* Ca₆ZnGa (space group I4/mmm): MACE-MPA-0 (machine-learned potential) (remark: without LO-TO splitting) highest phonon wavenumber at q = 0 (without LO–TO splitting) 169 cm^-1